DFT results

When rock-salt HoSe (space group Fm-3m) is calculated with r2SCAN, the enthalpy of formation is -2.0 eV/atom.
We ran r2SCAN on calcite-type lutetium borate and found that its enthalpy of formation is -3.3 eV/atom.
When Co3InN (space group Pm-3m) is calculated with r2SCAN, the enthalpy of formation is 0.0 eV/atom.
We ran r2SCAN on BaCoO$_{2}$ (space group P3$_{1}$21) and found that its enthalpy of formation is -2.0 eV/atom.
When Rh$_{5}$Pt$_{4}$ (space group I4/mmm) is calculated with r2SCAN, the enthalpy of formation is 0.0 eV/atom.
When HfNb$_{3}$C$_{4}$ (space group Pm$\bar{3}$m) is calculated with r2SCAN, the enthalpy of formation is -0.8 eV/atom.
We ran PBEsol on Ba$_{11}$Cd$_{8}$Bi$_{14}$ (space group C2/m) and found that its enthalpy of formation is -0.7 eV/atom.
We ran r2SCAN+rVV10 on Sc$_{6}$MoO$_{12}$ (space group R$\bar{3}$) and found that its enthalpy of formation is -3.6 eV/atom.
We ran r2SCAN on YNiSi (space group P4/nmm) and found that its enthalpy of formation is -0.8 eV/atom.
We ran r2SCAN on Ba5Bi3O11 (space group Amm2) and found that its enthalpy of formation is -2.1 eV/atom.
We ran PBEsol on Mg$_{2}$CdO$_{3}$ (space group P$\bar{3}$m1) and found that its enthalpy of formation is -2.2 eV/atom.
We ran r2SCAN+rVV10 on CsP$_{3}$O$_{8}$ (space group P$\bar{1}$) and found that its enthalpy of formation is -2.3 eV/atom.